DFT results

We ran DFT-PBEsol on the (010) surface of HfTi2NbN4 in C2/m (7.6 Å film) and found that its density of states within about 0.2 eV of the Fermi level is 0.583 states/eV per atom. When the (010) surface of alpha-ZrSi in Pnma (5.7 Å film) is calculated with DFT-PBEsol, the density of states within about 0.2 eV of the Fermi level is 0.425 states/eV per atom. We ran DFT-PBEsol on a slab model of the (111) surface of diberyllium boride (Be2B) (~11 Å thick, outermost Be replaced by Mn) and found that its density of states within about 0.2 eV of the Fermi level is 0.549 states/eV per atom, its spin polarisation near the Fermi level is -50.79 % and its largest spin moment on one atom is 2.894 μB. When CrTaN2(010) in Cm, monoclinic (film thickness 6.2 Å) is calculated with DFT-PBEsol (remark: not the ground state), the density of states within about 0.2 eV of the Fermi level is 0.567 states/eV per atom, the spin polarisation near the Fermi level is -7.22 % and the largest spin moment on one atom is 1.697 μB. We ran PW91 on PtCoO2(11-20) in R-3m, rhombohedral (film thickness 4.2 Å) and found that its density of states within about 0.2 eV of the Fermi level is 0.873 states/eV per atom. When the (10-10) surface of Zr2InC MAX phase in P63/mmc (8.7 Å film) is calculated with DFT-PBEsol, the density of states within about 0.2 eV of the Fermi level is 0.691 states/eV per atom. When Y4AgHg2In(11-20) in R-3m, rhombohedral (film thickness 7.8 Å) is calculated with r2SCAN+rVV10, the density of states within about 0.2 eV of the Fermi level is 0.881 states/eV per atom. When cuprostibite (dicopper antimonide) is calculated with DFT-PBEsol, the density of states within about 0.2 eV of the Fermi level is 0.305 states/eV per atom. We ran DFT-PBE on TiPtSi2(100) in Pmn21, orthorhombic (film thickness 5.3 Å) and found that its density of states within about 0.2 eV of the Fermi level is 0.960 states/eV per atom. When CaAlAs in P3m1, trigonal is calculated with DFT-PBEsol, the density of states within about 0.2 eV of the Fermi level is 0.108 states/eV per atom, the shear modulus (Hill average) is 27.61 GPa, the Young's modulus (Hill average) is 69.70 GPa, the elastic constant C11 is 103.4 GPa, the elastic constant C12 is 35.55 GPa and the elastic constant C13 is 31.37 GPa. When Fe4Co in I4/m, tetragonal is calculated with DFT (LDA), the density of states within about 0.2 eV of the Fermi level is 0.554 states/eV per atom, the spin polarisation near the Fermi level is 0.28 % and the largest spin moment on one atom is 2.530 μB. We ran DFT-PBEsol on the (111) surface of Ru in Fm-3m (8.7 Å film) and found that its density of states within about 0.2 eV of the Fermi level is 1.632 states/eV per atom. When AgCu2Sn(001) in Cmcm, orthorhombic (film thickness 4.4 Å) is calculated with DFT-r2SCAN, the density of states within about 0.2 eV of the Fermi level is 0.495 states/eV per atom. When Fe (Im-3m) is measured, the ordered moment is 2.175 μB (α, for Fe, 300 K, spin moment). We ran DFT (LDA) on bcc Fe in Im-3m and found that its density of states within about 0.2 eV of the Fermi level is 0.917 states/eV per atom, its mean Fermi velocity is 4.127 10⁵ m/s, its spin polarisation near the Fermi level is 44.29 % and its largest spin moment on one atom is 2.226 μB. We ran DFT-PBE on CoNiGeSi(110) in Pmm2, orthorhombic (film thickness 4.5 Å) and found that its density of states within about 0.2 eV of the Fermi level is 0.890 states/eV per atom. We ran DFT-PBE on the (001) surface of NiAl2 in Immm (4.0 Å film) and found that its density of states within about 0.2 eV of the Fermi level is 0.796 states/eV per atom. We ran DFT-PBE on MnFe2 in Cmmm, orthorhombic and found that its density of states within about 0.2 eV of the Fermi level is 1.220 states/eV per atom, its spin polarisation near the Fermi level is 52.15 % and its largest spin moment on one atom is 2.218 μB. We ran DFT-r2SCAN on WPb2(0001) in P6222, hexagonal (film thickness 12.7 Å) and found that its density of states within about 0.2 eV of the Fermi level is 0.665 states/eV per atom. We ran DFT (LDA) on the (100) surface of Cr3B4 in Immm (4.4 Å film) (remark: doubtful) and found that its density of states within about 0.2 eV of the Fermi level is 0.813 states/eV per atom. When the (100) surface of Ti2SiGe3 in C2 (4.3 Å film) is calculated with DFT-r2SCAN, the density of states within about 0.2 eV of the Fermi level is 0.713 states/eV per atom. When CoFe(010) in Cmmm, orthorhombic (film thickness 4.0 Å) is calculated with DFT-PBEsol, the density of states within about 0.2 eV of the Fermi level is 0.867 states/eV per atom, the spin polarisation near the Fermi level is -57.85 % and the largest spin moment on one atom is 2.796 μB. We ran r2SCAN+rVV10+SOC on B2CTe in R3m, rhombohedral and found that its density of states within about 0.2 eV of the Fermi level is 0.204 states/eV per atom and its mean Fermi velocity is 7.180 10⁵ m/s. When MoPt2-type VPt2(001) (film thickness 8.4 Å) is calculated with WC, the density of states within about 0.2 eV of the Fermi level is 1.288 states/eV per atom. When the (100) surface of LaIrNiAs2 in P4/nmm (4.4 Å film) is calculated with DFT-r2SCAN, the density of states within about 0.2 eV of the Fermi level is 0.508 states/eV per atom.